α-aluminum oxide, N–N complex (N_O–N_O), charge +2, spin 1, about C1 symmetry, nucleus: Al with 5 O at 1.84 to 1.97 Å and 1 N at 2.05 Å, 2.05 Å from the atom with the most spin
functional: DD-PBE0 on HSE06 geometries
quadrupole coupling constant CQ(²⁷Al): 4.41 MHz
spin density integrated over the atom's Voronoi cell: 0.033 electrons

wurtzite AlN (P63mc), O on N's site next to a vacancy of N, charge +1, spin 1/2, about Cs symmetry, nucleus: Al with 3 N at 1.85 to 1.86 Å and 1 O at 1.90 Å, 3.19 Å from the atom with the most spin
functional: r2SCAN on HSE06 geometries
quadrupole coupling constant CQ(²⁷Al): 13.8 MHz
spin density integrated over the atom's Voronoi cell: 0.006 electrons

4H-SiC (P63mc), Al on Si's site, 4H polytype, charge 0, spin 1/2, on the hexagonal site of Si, about C1 symmetry, nucleus: Al with 4 C at 1.97 to 2.01 Å, part of the defect, 2.01 Å from the atom with the most spin
functional: DFT-HSE06
remark: the cell is far too small for this state; sensitive to the k-mesh
quadrupole coupling constant CQ(²⁷Al): 4.19 MHz
electric field gradient asymmetry parameter: 0.45
spin density integrated over the atom's Voronoi cell: 0.014 electrons
s-projected spin magnetization within the atom's PAW sphere: -0.002 electrons
net p-electron spin within the atom's projector augmented-wave sphere: 0.009 electrons
d-orbital spin population in the atom's PAW sphere: 0.006 electrons